Formula, Symmetry, System, Theory, Result
V₃NbW₂Ag₂ intermetallic, #25, external pressure of 3 GPa, r2SCAN+D3(BJ), density of states N(E) averaged over approximately E_F ± 0.2 eV 0.985 states/eV per atom
TiCu₅ intermetallic, #216, uniaxial strain ε = +1.5% along [110], PBEsol, "density of states N(E) averaged over approximately E_F ± 0.2 eV 0.703 states/eV per atom; elastic strain energy 1.624 meV atom⁻¹; σ (uniaxial, tension positive) 2.764 GPa"